DFT results

- Zr5C3N2 (R-3m), neutral Zr vacancy (site 2 of 3), 40-atom cell, from the pure elements: GGA-PBEsol energy of formation 6.48 eV